Simulation summary

According to B3LYP-D4/C-PCM with 12 explicit outer waters, [Ag(NO3)(H2O)3](aq) (tetrahedral, singlet, ligand bound by 1 O; ligand, in any protonation state: nitrate) has a mean bond length from Ag to the ligand's O of 2.347 Å, a mean bond length from Ag to water of 2.440 Å, a number of hydrogen bonds donated to the outer waters of 6 and a number of hydrogen bonds accepted from the outer waters of 6.